Computed values

We ran PBEsol on GaAl$_2$B$_2$N$_5$ [No. 8] (sheared by +3.6% between the [001] and [010] axes) and found that its energy relative to the unstrained cell is 6.277 meV/atom and its shear stress is 6.436 GPa. We ran PET-OMat-S (machine-learned potential) on SrAlInSnO6 [R3] (+1% biaxial strain in the (11-20) plane) and found that its energy relative to the unstrained cell is 1.636 meV/atom and its mean in-plane stress, positive in tension is 1.763 GPa. When RbK2ReO4 [I-4] (-0.8% biaxial strain in the (001) plane) is calculated with PBEsol, the energy relative to the unstrained cell is 0.532 meV/atom and the mean in-plane stress, positive in tension is -0.557 GPa. We ran r2SCAN+D3(BJ) on GePTe3 [R-3] (+3% biaxial strain in the (0001) plane) (remark: doubtful: it relaxed to a cell whose proportions differ from the given one's by over 8%) and found that its energy relative to the unstrained cell is 10.42 meV/atom and its mean in-plane stress, positive in tension is 1.657 GPa. We ran GFN1-xTB (tight binding) on ordered AlP$_{0.75}$Sb$_{0.25}$ [No. 38] (+2% strain along [100], no Poisson relaxation) and found that its energy relative to the unstrained cell is 3.348 meV/atom and its uniaxial stress, positive in tension is 2.367 GPa. We ran LDA on MgZn4SeTe4 [Imm2] (-2.4% uniaxial strain along [001]) and found that its energy relative to the unstrained cell is 2.015 meV/atom and its uniaxial stress, positive in tension is -0.950 GPa. When MnRe$_3$Ga$_4$Si$_4$ [No. 107] (+3% strain along [110], no Poisson relaxation) is calculated with r²SCAN, the energy relative to the unstrained cell is 13.60 meV/atom and the uniaxial stress, positive in tension is 10.59 GPa. We ran CHGNet 0.3.0 (machine-learned potential) on CoSn$_2$ [No. 140] (under uniaxial strain of -3% in the [110] direction) and found that its energy relative to the unstrained cell is 1.333 meV/atom and its uniaxial stress, positive in tension is -0.887 GPa. We ran vdW-DF3-opt1 on Y2H2SeS3 [Pm] (-0.75% uniaxial strain along [010]) and found that its energy relative to the unstrained cell is 0.309 meV/atom and its uniaxial stress, positive in tension is -0.567 GPa. We ran rVV10 on PtSeSO$_8$ [No. 8] (ε$_{biax}$ = -1.6% in the (010) plane) and found that its energy relative to the unstrained cell is 1.143 meV/atom and its mean in-plane stress, positive in tension is -0.847 GPa. We ran BEEF-vdW on ordered Hg$_{0.25}$Cd$_{0.75}$O [No. 47] (under uniaxial strain of +3% in the [010] direction) and found that its energy relative to the unstrained cell is 3.199 meV/atom and its uniaxial stress, positive in tension is 2.426 GPa. We ran PBEsol on Ruddlesden-Popper Sr$_2$TiO$_4$ (sheared by +1.5% between the [100] and [001] axes) and found that its energy relative to the unstrained cell is 0.662 meV/atom and its shear stress is 1.057 GPa. When Ga$_2$S$_3$ [No. 44] (ε$_{biax}$ = +0.5% in the (001) plane) is calculated with SCAN+rVV10, the energy relative to the unstrained cell is 0.259 meV/atom and the mean in-plane stress, positive in tension is 0.348 GPa. When ordered AlP$_{0.25}$As$_{0.75}$ [No. 115] (ε$_{biax}$ = +2% in the (001) plane) is calculated with PBEsol+D3(BJ), the energy relative to the unstrained cell is 5.790 meV/atom and the mean in-plane stress, positive in tension is 2.102 GPa. We ran r²SCAN on Sc$_2$InGaN$_4$ [No. 156] (under uniaxial strain of +1.6% in the [0001] direction) and found that its energy relative to the unstrained cell is 1.121 meV/atom and its uniaxial stress, positive in tension is 1.852 GPa. We ran PET-OMat-S (machine-learned potential) on InAl$_2$P$_3$ [No. 119] (ε$_{biax}$ = +1% in the (001) plane) and found that its energy relative to the unstrained cell is 1.514 meV/atom and its mean in-plane stress, positive in tension is 1.062 GPa.